Crystal & Case & Method & e²Qq/h (¹⁴N) [MHz] & Voronoi spin population of the atom [electrons] \\
\hline
wurtzite aluminum nitride & aluminum-site lithium (LiAl), charge -1, spin 1/2, about C3v symmetry, nucleus: N with 4 Al at 1.89 to 1.91 Å, 2.88 Å from the atom with the most spin, mean of 3 alike & r2SCAN on HSE06 geometries & 0.18 & 0.044 \\